Computed values

Cd3SiO5 (P4/nmm) / HSE06@PBE / theoretical minimum direct band gap: 2.470 eV